At the r²SCAN+rVV10 level, one H2O molecule in amorphous Si<sub>40</sub>O<sub>70</sub> cell representing SiOₓ at x = 1.75 (at one cell's bottleneck, in a ring of 10 Si and 9 O atoms, centred 2.03 Å from the nearest atom of the undisturbed glass, closest contact H to O 1.68 Å, at the transition state) (remark: the glass is a bond-switching model) shows a net charge of the molecule from Bader analysis of -0.02 e, a max. bond length (molecule) of 0.967 Å, a displacement of the most displaced atom of the amorphous host of 0.61 Å and a strain energy of the glass network of 0.54 eV. At the r²SCAN+rVV10 level, one N2 molecule in silicon-rich a-SiN:H ([H] = 13 at.%, cell composition Si<sub>52</sub>N<sub>56</sub>H<sub>16</sub>) (TS structure, migration bottleneck in one model cell, d(center–nearest atom) = 1.81 Å in the pristine glass, shortest contact r(N···N) = 2.21 Å) (remark: the glass is a bond-switching model; for the intact gas, which may also react with the glass; the gas reacts beyond the saddle; the gas is partly an ion, which semilocal DFT favours) shows a net charge of the molecule from Bader analysis of -0.44 e, an intramolecular bond length of 1.138 Å, a displacement of the most displaced atom of the amorphous host of 0.59 Å and a strain energy of the glass network of 1.17 eV.